At the HSEsol level, GeSi2O6 in C2 (+2% biaxial strain in the (001) plane) shows a calculated electronic band gap of 6.34 eV.